Calculated properties

crystal	system	functional	remark	layer adsorption energy per N atom, referenced to NH3(g) minus 3/2 H2(g), exothermic negative [eV]
layer of atomic N on the Si/Ti-terminated C54-TiSi2(131) surface	axes a < b < c, 5.4 N atoms/nm²	rev-vdW-DF2	this method missed its lab check on pure metals	-0.43